First-principles data

When 2H-silicon carbide is calculated with PBEsol, the energy relative to the Imm2 phase is -602.3 meV per atom.
When zinc metasilicate ilmenite is calculated with RPBE (remark: doubtful: it includes the strain energy of another functional's geometry), the energy relative to the Imm2 phase is -91.95 meV per atom.
We ran PBE on BaCaZr2O6 [P4/mmm] and found that its energy relative to the Imm2 phase is 51.03 meV per atom.
When NaLaZr2O6 [Fm-3m] is calculated with PBEsol (remark: doubtful: it includes the strain energy of another functional's geometry), the energy relative to the Imm2 phase is 126.6 meV per atom.